First-principles data

Compound	Space group	Functional	TCR at room temperature [% per K]	Electrical resistivity at 77 K [μΩ cm]	Resistivity of a 8 nm nanowire along the most favorable of the three axes at room temperature [μΩ cm]	Current-weighted carrier mean free path ℓ (300 K) [nm]	Drude scattering time τ at room temperature [fs]	Carrier thermal conductivity at room temperature according to the Wiedemann–Franz law [W m⁻¹ K⁻¹]
cubic AgCu₇	Fm3̄m	DFT (r2SCAN)	0.36	0.34	11	35	30	340
hexagonal InPdEr	P6̄2m	DFT (r2SCAN)	0.34	10	32	4.4	6.7	15
LuNiGe2	Cmcm	DFT (r2SCAN)	0.35	5.0	36	6.1	8.3	28
tetragonal Au₂AgCu	P4/mmm	DFT (r2SCAN)	0.35	0.61	12	32	23	250
ZrAuGa	P-6m2	DFT (r2SCAN)	0.35	10	100	15	18	13
rhombohedral Ni₁₂YB₆	R3̄m	DFT (r2SCAN)	0.41	2.6	33	6.1	18	30
hexagonal PtHoAs	P6₃/mmc	DFT (r2SCAN)	0.35	9.4	51	8.7	11	16
trigonal PtTe₂	P3̄m1	PBEsol+SOC	0.35	3.9	41	9.2	11	35
orthorhombic SnBa	Cmcm	DFT (r2SCAN)	0.34	14	77	13	27	11
InTi₂C MAX phase	-	DFT (r2SCAN)	0.43	1.0	18	18	31	62
tetragonal TiTe₄	P4/mcc	PBEsol+SOC	0.35	12	140	11	23	12
orthorhombic BaGe	Cmcm	DFT (r2SCAN)	0.35	13	66	12	23	11